crystal	space group	case	theory	remark	result
C40 VSi<sub>2</sub>	P6<sub>2</sub>22	+2.4% uniaxial strain along [11-20]	DFT-PBEsol	without LO-TO splitting	highest optical phonon frequency at Γ 427 cm-1
orthorhombic In<sub>3</sub>AlAs<sub>2</sub>Sb<sub>2</sub>	Cmm2	+1% uniaxial strain along [010]	DFT (r2SCAN)	without LO-TO splitting	highest optical phonon frequency at Γ 308 cm-1
GaB3Sb2As2	Cm	+2% uniaxial strain along [010]	hybrid DFT (HSE06)	-	calculated E<sub>gap</sub> 0.51 eV
tetragonal AgAl<sub>4</sub>	I4/m	-	vdW-DF2	-	density of electronic states g(E) within roughly 0.2 eV on either side of the Fermi level 0.340 states/eV per atom
tetragonal Mg<sub>4</sub>P<sub>2</sub>O	I4/mmm	-	MACE-MPA-0 (machine-learned potential)	-	V/N 15.6 Å^3/atom
triclinic AlClBr<sub>2</sub>	P1	-	SOGGA11	doubtful: it includes the strain energy of another functional's geometry	formation enthalpy -1.09 eV per atom
Ga6P4AsSb	P3m1	-	hybrid DFT (HSE06)	-	calculated lowest direct band-gap energy E<sub>dir</sub> 0.310 eV; reciprocal of the direction-averaged inverse hole effective mass 0.217 m₀
monoclinic Al<sub>4</sub>N<sub>2</sub>PSb	Pm	+1.5% uniaxial strain along [001], other dimensions held	MGGAC	-	calculated E<sub>gap</sub> 0.00 eV
monoclinic ZnGePSb	Cc	-	DFT-PBEsol	-	bulk modulus 66 GPa
cubic SnPo	F-43m	-	DFT-PBEsol	-	V/N 46.5 Å^3/atom
orthorhombic Nb<sub>3</sub>MoCo<sub>2</sub>	Fmm2	-	PET-OMat-S (machine-learned potential)	-	V/N 15.3 Å^3/atom
orthorhombic K<sub>2</sub>NaLiZn<sub>2</sub>Te<sub>4</sub>	C222	-	DFT (r2SCAN)	-	formation enthalpy -0.94 eV per atom